{"formula": "cubic La₄O", "sg": "Pm3̄m", "case": "-2.4% isotropic strain within the (110) plane", "xc": "TM", "V/N [A^3/atom]": 26.6}
{"formula": "cubic AlPt₃", "sg": "Pm3̄m", "case": "+1.6% isotropic strain within the (110) plane", "xc": "PBEsol", "lowest Γ-point phonon frequency excluding acoustic modes (imaginary reported as negative) [cm-1]": 88.29}